Computed values

1. bare Cu2O(111), surface Cu atom (bonded to O, and to Br of the adsorbate; 0.6 Å below the adsorbate-free surface's top heavy atom) beside reacted HBr (split into Br (on Cu) and H (on O)), coverage 0.81 per nm²: r2SCAN+rVV10 (remark: another termination may be more stable; the surface is metastable, as it has a lower form; includes a rearrangement of the slab; other products may be lower) bond length Cu-O 1.86 Å, bond length Cu-Br (to the adsorbate) 2.23 Å